DFT results

[HSE] B2 AlOs, (110) slab, 6.4 Å thick film: calculated E_gap = 0.00 eV; vs measured: bulk AlOs (Pm-3m): band gap 0 eV (a metal, no gap)
[DFT-LDA] orthorhombic MoWTe₄ (Cmm2), free-standing 2D crystal, 3 ML: calculated E_gap = 1.04 eV
[GGA-PBEsol] monoclinic SnNbLi₄F₁₂ (C2/m): calculated E_gap = 0.00 eV
[sX-LDA] SrPb2Te3 (P-3m1): calculated E_gap = 1.45 eV
[HISS] tetragonal Rh₂Ta (I4₁/amd), (101) slab, 7.6 Å thick film: calculated E_gap = 0.00 eV
[r²SCAN] orthorhombic GaIrSc (Pnma), (001) slab, 15.0 Å thick film: calculated E_gap = 0.00 eV
[HSEsol] monoclinic GaInAg₂Se₂Te₂ (C2), (100) slab, 15.6 Å thick film: calculated E_gap = 0.83 eV
[r²SCAN+D4] monoclinic BiSr₈Sb₂AsBr₄ (Pm): calculated E_gap = 1.20 eV